| formula | symmetry | method | formation energy per atom [eV atom⁻¹] |
|---|---|---|---|
| KLaO₂ | R3m, rhombohedral | PBEsol | -2.7 |